At the hybrid DFT (HSE06) level, C3Si in C2/m shows a calculated direct band gap of 1.00 eV.